[r²SCAN] monoclinic HfY2GeO7 (space group Cm), 7.5 GPa: hole mass (harmonic mean over directions) = 6.281 m_e
[LDA] MoS2, ultrathin sheet (remark: doubtful): hole mass (harmonic mean over directions) = 3.305 m_e
[GGA-PBEsol] SnBi2Te4, sheet: hole mass (harmonic mean over directions) = 0.187 m_e, mean in-plane Young's modulus of the sheet = 71.60 N/m
[GGA-PBE] CdZnS2 (space group P3m1): hole mass (harmonic mean over directions) = 0.417 m_e
[r2SCAN+rVV10] anhydrite (CaSO4), ε_biax = +1% in the (100) plane (remark: doubtful): hole mass (harmonic mean over directions) = 3.487 m_e
[GGA-PBE] GeSiO4 (space group Fmmm), at 4 GPa (remark: doubtful): hole mass (harmonic mean over directions) = 1.664 m_e
[GLLB-SC] CdF2, ultrathin sheet (remark: doubtful): hole mass (harmonic mean over directions) = 2.227 m_e
[GGA-PBE] In4GaAl3N8 (space group Cm), -0.5% biaxial strain in the (001) plane: hole mass (harmonic mean over directions) = 0.392 m_e, energy relative to the unstrained cell = 0.616 meV/atom, mean in-plane stress, positive in tension = -1.368 GPa